R-3m MoB$_{2}$(10-14) on a Pmc2$_{1}$ AlGaN$_{2}$(010) [wurtzite (10-10)] substrate was studied in r²SCAN+rVV10 (remark: this method failed a lab check: work of separation), where its ideal work of separation equals 2.33 J/m2. Within r²SCAN+rVV10, I-42m Cu2CdSiTe4(110) on P-3m1 Hf2N2S(01-11) is found to have an ideal work of separation of 0.631 J/m2, a shortest nearest-neighbor distance across the interface of 1.89 Å and an interfacial dipole of -0.0200 eV. Within r²SCAN+rVV10, P212121 BaSiO3(001) on P63/mmc WSe2(0001) is found to have an ideal work of separation of 0.324 J/m2, a shortest nearest-neighbor distance across the interface of 3.14 Å and an interfacial dipole of -0.185 eV. Within r²SCAN+rVV10, I4/mmm Hf$_{3}$Te$_{2}$(001) on a Fm-3m Cu(100) substrate is found to have an ideal work of separation of 1.02 J/m2, a shortest nearest-neighbor distance across the interface of 2.69 Å and a contact potential across the interface of -0.590 eV. Within r²SCAN+rVV10, P-4m2 CdZnTe2(100) [zincblende (110)] on P21/c ZnAs2(010) is found to have an ideal work of separation of 0.194 J/m2, a shortest nearest-neighbor distance across the interface of 2.68 Å and an interfacial dipole of 0.0528 eV. Within r²SCAN+rVV10, R-3m Sr$_{3}$P$_{2}$O$_{8}$(0001) on a P6$_{3}$/mmc InSe(0001) substrate is found to have an ideal work of separation of 0.267 J/m2, a shortest nearest-neighbor distance across the interface of 3.22 Å and an interfacial dipole of -0.299 eV. P-6m2 WC(10-10) on a Pnma BeAl$_{2}$O$_{4}$(010) substrate, lattice match 2 was studied in r²SCAN+rVV10 (remark: this method failed a lab check: work of separation), where its ideal work of separation equals 1.18 J/m2. Within r²SCAN+rVV10, Pm-3m YMg(110) on a Fm-3m Cu(111) substrate, lattice match 3 is found to have an ideal work of separation of 2.85 J/m2, a shortest nearest-neighbor distance across the interface of 2.61 Å and a contact potential across the interface of -1.23 eV. Within r²SCAN+rVV10, R-3m Bi2GeTe4(0001) on P42/n Ag4SiO4(101) is found to have an ideal work of separation of 0.731 J/m2, a shortest nearest-neighbor distance across the interface of 2.70 Å and an interfacial dipole of -0.501 eV. Within r²SCAN+rVV10, Fm-3m ZrN(100) on a Fm-3m SrTe(100) substrate (remark: this method failed a lab check: work of separation) is found to have an ideal work of separation of 0.552 J/m2. Within r²SCAN+rVV10, I4/mmm ZrAl$_{3}$(001) on a Pnma BeAl$_{2}$O$_{4}$(010) substrate (remark: this method failed a lab check: work of separation) is found to have an ideal work of separation of 1.51 J/m2. C2/m BaBiO$_{3}$(111) on a F-43m InAs(110) substrate, lattice match 2 was studied in r²SCAN+rVV10, where its ideal work of separation equals 1.35 J/m2, its shortest nearest-neighbor distance across the interface equals 1.80 Å and its interfacial dipole equals -0.447 eV. Within r²SCAN+rVV10, P63/mmc NbSe2(0001) on R3m MoS2(0001) (remark: this method failed a lab check: work of separation) is found to have an ideal work of separation of 0.315 J/m2. Within r²SCAN+rVV10, Pm-3n V$_{3}$Sn(100) on a Pnma TiSi(210) substrate is found to have an ideal work of separation of 3.58 J/m2, a shortest nearest-neighbor distance across the interface of 2.32 Å and a contact potential across the interface of -0.858 eV. Bi(0001) on Ti-ended Ti2SnC(0001) (211 MAX structure) was studied in r²SCAN+rVV10, where its ideal work of separation equals 1.83 J/m2 and its interfacial spacing d equals 2.43 Å. Within r²SCAN+rVV10, Pm-3m CoGa(110) on a P4$_{2}$/nmc Nb$_{4}$O$_{5}$(100) substrate is found to have an ideal work of separation of 3.42 J/m2, a shortest nearest-neighbor distance across the interface of 2.29 Å and a contact potential across the interface of 0.701 eV.